DFT results

- amorphous InGaZnO4 of low density (5.53 g/cm³), In atom (bonded to 4 O; 2.66 Å from the defect) at interstitial H (charge +1; as a hydroxyl; nearest metals Ga at 2.4 Å, In at 2.7 Å, Ga at 2.8 Å, Zn at 2.9 Å and In at 3.5 Å): LAK on r²SCAN geometries (remark: such values missed their lab check, which had only other elements; a learned potential made the glass) quadrupole coupling C_Q of ¹¹⁵In 237 MHz